O2_i molecule in a-In-Ga-Zn-O at an In:Ga:Zn atomic ratio of 1:4:1, charge -1, as a superoxide ion, with O bonded to Zn at 2.16 Å, and O bonded to Zn at 2.14 Å, In at 2.46 Å; DFT-r2SCAN (remark: a learned potential made the glass); O–O bond distance: 1.323 Å; highest harmonic vibrational frequency of the defect atoms (host fixed): 1185 cm⁻¹; mean Bader atomic charge Q_B of the specified O atoms: -0.39 e
O2_i molecule in a-In-Ga-Zn-O at an In:Ga:Zn atomic ratio of 2:1:2, charge -2, as a peroxide ion, with O bonded to Zn at 2.03 Å, Zn at 2.26 Å, and O bonded to Zn at 1.97 Å, Zn at 2.05 Å, In at 2.48 Å; DFT-r2SCAN (remark: a learned potential made the glass); O–O bond distance: 1.469 Å; highest harmonic vibrational frequency of the defect atoms (host fixed): 898 cm⁻¹; mean Bader atomic charge Q_B of the specified O atoms: -0.72 e
interstitial O in amorphous In-Ga oxide (In:Ga = 1:1), charge 0, as a peroxide ion, with O bonded to In at 2.17 Å, In at 2.19 Å, and O bonded to Ga at 1.96 Å, Ga at 2.20 Å, In at 2.29 Å; DFT-r2SCAN (remark: a learned potential made the glass); O–O bond distance: 1.471 Å; highest harmonic vibrational frequency of the defect atoms (host fixed): 905 cm⁻¹; mean Bader atomic charge Q_B of the specified O atoms: -0.73 e
interstitially incorporated O2 molecule in amorphous indium-gallium oxide (In:Ga molar ratio of 1:2), charge -2, as a peroxide ion, with O bonded to Ga at 2.00 Å, Ga at 2.07 Å, and O bonded to Ga at 1.95 Å, Ga at 2.13 Å; DFT-r2SCAN (remark: a learned potential made the glass); O–O bond distance: 1.457 Å; highest harmonic vibrational frequency of the defect atoms (host fixed): 922 cm⁻¹; mean Bader atomic charge Q_B of the specified O atoms: -0.71 e
interstitial oxygen in amorphous gallium zinc oxide (Ga:Zn = 1:1), charge 0, as a peroxide ion, with O bonded to Ga at 1.98 Å, Zn at 2.15 Å, and O bonded to Ga at 1.92 Å, Zn at 1.98 Å, Zn at 2.15 Å; DFT-r2SCAN (remark: a learned potential made the glass); O–O bond distance: 1.494 Å; highest harmonic vibrational frequency of the defect atoms (host fixed): 809 cm⁻¹; mean Bader atomic charge Q_B of the specified O atoms: -0.73 e
O at an interstitial site in a-InGaZnO4, charge 0, as a peroxide ion, with O bonded to Ga at 1.95 Å, Ga at 2.16 Å, and O bonded to Zn at 1.99 Å, Ga at 2.03 Å; DFT-r2SCAN (remark: a learned potential made the glass); O–O bond distance: 1.481 Å; highest harmonic vibrational frequency of the defect atoms (host fixed): 880 cm⁻¹; mean Bader atomic charge Q_B of the specified O atoms: -0.71 e
interstitially incorporated O2 molecule in amorphous indium-zinc oxide (In:Zn molar ratio of 1:3), charge -1, as a superoxide ion, with O bonded to Zn at 2.13 Å, and O bonded to Zn at 2.19 Å, Zn at 2.43 Å; DFT-r2SCAN (remark: a learned potential made the glass; in a larger cell the conduction band may take its electrons); O–O bond distance: 1.332 Å; highest harmonic vibrational frequency of the defect atoms (host fixed): 1136 cm⁻¹; mean Bader atomic charge Q_B of the specified O atoms: -0.42 e
interstitial O in amorphous In-Ga oxide (In:Ga = 2:1), charge 0, as a peroxide ion, with O bonded to Ga at 1.98 Å, In at 2.26 Å, and O bonded to In at 2.22 Å, In at 2.24 Å; DFT-r2SCAN (remark: a learned potential made the glass); O–O bond distance: 1.480 Å; highest harmonic vibrational frequency of the defect atoms (host fixed): 883 cm⁻¹; mean Bader atomic charge Q_B of the specified O atoms: -0.73 e
interstitial oxygen in amorphous indium zinc oxide (In:Zn = 5:1), charge 0, as a peroxide ion, with O bonded to In at 2.16 Å, In at 2.24 Å, and O bonded to In at 2.16 Å, In at 2.28 Å; DFT-r2SCAN (remark: a learned potential made the glass); O–O bond distance: 1.485 Å; highest harmonic vibrational frequency of the defect atoms (host fixed): 864 cm⁻¹; mean Bader atomic charge Q_B of the specified O atoms: -0.71 e
peroxo defect of charge +2 arising from hole self-trapping in noncrystalline Ga-Zn oxide (Ga:Zn molar ratio 5:1), charge +2, as a peroxide ion, with O bonded to Ga at 1.89 Å, Zn at 2.01 Å, and O bonded to Ga at 1.89 Å, Zn at 2.09 Å; DFT-r2SCAN (remark: a learned potential made the glass; the holes would rather be in the valence band); O–O bond distance: 1.487 Å; highest harmonic vibrational frequency of the defect atoms (host fixed): 880 cm⁻¹; mean Bader atomic charge Q_B of the specified O atoms: -0.70 e
oxygen interstitial defect in amorphous In-Ga-Zn oxide of metal composition In:Ga:Zn = 4:2:3, charge 0, as a peroxide ion, with O bonded to In at 2.12 Å, In at 2.20 Å, In at 2.55 Å, and O bonded to Zn at 1.94 Å, In at 2.18 Å, Ga at 2.23 Å; DFT-r2SCAN (remark: a learned potential made the glass); O–O bond distance: 1.482 Å; highest harmonic vibrational frequency of the defect atoms (host fixed): 859 cm⁻¹; mean Bader atomic charge Q_B of the specified O atoms: -0.71 e
peroxide O-O bond arising from self-trapping of holes (net charge +2) in amorphous In-Ga-Zn-O with [In]:[Ga]:[Zn] = 1:3:6, charge +2, as a peroxide ion, with O bonded to Zn at 1.99 Å, Zn at 2.12 Å, Zn at 2.18 Å, and O bonded to In at 2.10 Å, Zn at 2.13 Å, Zn at 2.48 Å; DFT-r2SCAN (remark: a learned potential made the glass; the holes would rather be in the valence band); O–O bond distance: 1.493 Å; highest harmonic vibrational frequency of the defect atoms (host fixed): 832 cm⁻¹; mean Bader atomic charge Q_B of the specified O atoms: -0.70 e
an interstitial O2 molecule in amorphous In-Ga-Zn oxide (In:Ga:Zn = 2:1:3), charge 0, as a triplet O2 molecule, with O bonded to In at 2.63 Å, and O bonded to no metal; DFT-r2SCAN (remark: a learned potential made the glass); O–O bond distance: 1.227 Å; highest harmonic vibrational frequency of the defect atoms (host fixed): 1420 cm⁻¹; mean Bader atomic charge Q_B of the specified O atoms: -0.12 e
oxygen interstitial defect in amorphous In-Ga-Zn oxide of metal composition In:Ga:Zn = 3:2:1, charge 0, as a peroxide ion, with O bonded to In at 2.14 Å, In at 2.14 Å, and O bonded to Zn at 1.96 Å, In at 2.24 Å, Zn at 2.30 Å; DFT-r2SCAN (remark: a learned potential made the glass); O–O bond distance: 1.462 Å; highest harmonic vibrational frequency of the defect atoms (host fixed): 917 cm⁻¹; mean Bader atomic charge Q_B of the specified O atoms: -0.69 e
O2_i molecule in a-In-Ga-Zn-O at an In:Ga:Zn atomic ratio of 1:1:2, charge 0, as a triplet O2 molecule, with O bonded to no metal, and O bonded to Zn at 2.36 Å, Zn at 2.44 Å; DFT-r2SCAN (remark: a learned potential made the glass); O–O bond distance: 1.221 Å; highest harmonic vibrational frequency of the defect atoms (host fixed): 1464 cm⁻¹; mean Bader atomic charge Q_B of the specified O atoms: -0.10 e
O at an interstitial site in a-Ga2O3, charge 0, as a peroxide ion, with O bonded to Ga at 2.07 Å, Ga at 2.08 Å, and O bonded to Ga at 1.92 Å, Ga at 1.96 Å; DFT-r2SCAN (remark: a learned potential made the glass); O–O bond distance: 1.483 Å; highest harmonic vibrational frequency of the defect atoms (host fixed): 872 cm⁻¹; mean Bader atomic charge Q_B of the specified O atoms: -0.71 e
oxygen interstitial defect in amorphous In-Ga-Zn oxide of metal composition In:Ga:Zn = 5:1:3, charge 0, as a peroxide ion, with O bonded to In at 2.17 Å, In at 2.21 Å, and O bonded to Zn at 2.00 Å, Zn at 2.07 Å, Zn at 2.19 Å; DFT-r2SCAN (remark: a learned potential made the glass); O–O bond distance: 1.473 Å; highest harmonic vibrational frequency of the defect atoms (host fixed): 910 cm⁻¹; mean Bader atomic charge Q_B of the specified O atoms: -0.70 e
O2 as a molecular interstitial in an amorphous In2O3 matrix, charge -2, as a peroxide ion, with O bonded to In at 2.11 Å, In at 2.18 Å, In at 2.29 Å, and O bonded to In at 2.18 Å; DFT-r2SCAN (remark: a learned potential made the glass; in a larger cell the conduction band may take its electrons); O–O bond distance: 1.468 Å; highest harmonic vibrational frequency of the defect atoms (host fixed): 888 cm⁻¹; mean Bader atomic charge Q_B of the specified O atoms: -0.71 e
interstitial oxygen in amorphous gallium zinc oxide (Ga:Zn = 1:5), charge 0, as a peroxide ion, with O bonded to Ga at 1.94 Å, Zn at 2.05 Å, Zn at 2.23 Å, and O bonded to Zn at 1.97 Å, Zn at 2.14 Å; DFT-r2SCAN (remark: a learned potential made the glass); O–O bond distance: 1.503 Å; highest harmonic vibrational frequency of the defect atoms (host fixed): 849 cm⁻¹; mean Bader atomic charge Q_B of the specified O atoms: -0.72 e
oxygen interstitial defect in amorphous In-Ga-Zn oxide of metal composition In:Ga:Zn = 4:1:1, charge 0, as a peroxide ion, with O bonded to In at 2.12 Å, In at 2.29 Å, and O bonded to Ga at 2.07 Å, In at 2.17 Å, In at 2.49 Å; DFT-r2SCAN (remark: a learned potential made the glass); O–O bond distance: 1.499 Å; highest harmonic vibrational frequency of the defect atoms (host fixed): 841 cm⁻¹; mean Bader atomic charge Q_B of the specified O atoms: -0.70 e
interstitially incorporated O2 molecule in amorphous indium-zinc oxide (In:Zn molar ratio of 1:1), charge -2, as a peroxide ion, with O bonded to Zn at 2.01 Å, In at 2.13 Å, Zn at 2.22 Å, and O bonded to In at 2.14 Å, In at 2.36 Å; DFT-r2SCAN (remark: a learned potential made the glass); O–O bond distance: 1.463 Å; highest harmonic vibrational frequency of the defect atoms (host fixed): 883 cm⁻¹; mean Bader atomic charge Q_B of the specified O atoms: -0.70 e
an interstitial O2 molecule in amorphous In-Ga-Zn oxide (In:Ga:Zn = 1:3:2), charge -1, as a superoxide ion, with O bonded to Ga at 2.02 Å, and O bonded to In at 2.17 Å; DFT-r2SCAN (remark: a learned potential made the glass); O–O bond distance: 1.325 Å; highest harmonic vibrational frequency of the defect atoms (host fixed): 1177 cm⁻¹; mean Bader atomic charge Q_B of the specified O atoms: -0.39 e
O2_i molecule in a-In-Ga-Zn-O at an In:Ga:Zn atomic ratio of 10:1:1, charge -1, as a superoxide ion, with O bonded to In at 2.24 Å, In at 2.33 Å, and O bonded to In at 2.41 Å; DFT-r2SCAN (remark: a learned potential made the glass); O–O bond distance: 1.331 Å; highest harmonic vibrational frequency of the defect atoms (host fixed): 1135 cm⁻¹; mean Bader atomic charge Q_B of the specified O atoms: -0.42 e
interstitial O in amorphous In-Ga-Zn oxide (In:Ga:Zn = 3:1:1), charge 0, as a peroxide ion, with O bonded to Ga at 1.89 Å, In at 2.23 Å, and O bonded to Zn at 2.03 Å, In at 2.24 Å; DFT-r2SCAN (remark: a learned potential made the glass); O–O bond distance: 1.470 Å; highest harmonic vibrational frequency of the defect atoms (host fixed): 906 cm⁻¹; mean Bader atomic charge Q_B of the specified O atoms: -0.71 e